compound	case	theory	remark	minimax barrier for long-range diffusion starting at the lowest-energy site, charge state +2 [eV]
O vacancy in low-density a-InGaZnO4 (density 4.75 g/cm³)	168-atom cell, configuration 3	DD-PBE0	a learned potential made the glass; not checked against measurements	1.62